Simulation summary

| Formula | Case | Functional | new Ru–Cl bond length in the first product [angstrom] | MBO(Ru–Cl) for the new bond in the first product | Ru Hirshfeld charge (first product) [e] | Newly formed Al–C bond distance in product 2 [angstrom] | Mayer bond order of the new Al-C bond in the second product | Al Hirshfeld charge (product 2) [e] |
|---|---|---|---|---|---|---|---|---|
| gas-phase ligand exchange Ru(EtCp)(dmpd) + AlCl3 → Ru(EtCp)Cl + Al(dmpd)Cl2 | dmpd: 2,4-dimethylpentadienyl | ωB97X-D3(BJ) | 2.26 | 0.87 | 0.32 | 1.99 | 1.73 | 0.40 |